DFT results

r2SCAN with HSE06 band edges predicts that a Ti₃SiC₂ contact on ZnTe(001) (remark: this method failed a lab check: a barrier's change between two contacts on one III–V crystal; this method failed a lab check: a barrier's change between two nitrides or other such compounds on Si or Ge) has a Schottky barrier height for electrons of 0.92 eV and a Schottky barrier height for holes of 1.04 eV.